First-principles data

trigonal ordered AlP0.5As0.5 (P3m1), at a pressure of 1 GPa by HSE06@PBE => calculated smallest direct gap 2.581 eV